First-principles data

1. Al4Ga4AsSb7 (No. 8): HSE06 theoretical widest band gap in the vicinity of the Fermi level 1.020 eV, theoretical gap between the highest occupied and lowest unoccupied levels 1.020 eV
2. 2H-ScCuO2 (P63/mmc), Ce substituting for Sc, 1 in 8: r2SCAN substitution energy E_sub 1.34 eV
3. GaPt2Sc2, slab cut parallel to the (100) plane, ≈8-Å-thick layer with the outermost Ga substituted by Al, indices in the ordered crystal's lattice basis: optPBE-vdW mean density of states in a window of roughly ±0.2 eV centred on E_F 0.778 states/eV per atom
4. La2MgN2 (No. 139): LDA mean density of states in a window of roughly ±0.4 eV centred on E_F 0.325 states/eV per atom
5. (100) NaBTiO4 surface (No. 82), 12.3-Å-thick slab: r2SCAN E_vac − E_CBM 3.90 eV
6. CuPt6Fe (No. 225): LDA (remark: not the ground state) mean density of states in a window of roughly ±0.4 eV centred on E_F 0.987 states/eV per atom, degree of spin polarisation around E_F -15.99 %, maximum site-projected spin moment 3.015 Bohr magnetons
7. NiTaSi (No. 166), Al at the Si position, 1-in-8 replacement: r2SCAN+SOC mean density of states in a window of roughly ±0.4 eV centred on E_F 0.526 states/eV per atom
8. (100) TaFr2OCl5 surface (No. 107), 3.5-Å-thick slab: HISS (remark: doubtful: it includes the strain energy of another functional's geometry) γ_surf 0.10 J/m2
9. ZrSnSe4 (Pmn21), Ti substituting for Zr, 1 in 4: rVV10 mean density of states in a window of roughly ±0.4 eV centred on E_F 0.382 states/eV per atom
10. Ni2Zr2P3 (No. 2), Au at the Ni position (site 1 of 2), 1-in-8 replacement: PBEsol mean density of states in a window of roughly ±0.4 eV centred on E_F 0.423 states/eV per atom
11. Al5GaAs2Sb4 (No. 156), neutral vacancy on the Ga sublattice, calculated in a cell of 48 atoms: optB88-vdW (remark: doubtful: the moment doesn't fit the electron count, so bands are partly filled on this k-mesh) theoretical gap between the highest occupied and lowest unoccupied levels 0.000 eV
12. AlCoCl6, free-standing 2D crystal: r2SCAN cell length a 5.862 Å, out-of-plane distance between the outermost atoms 2.592 Å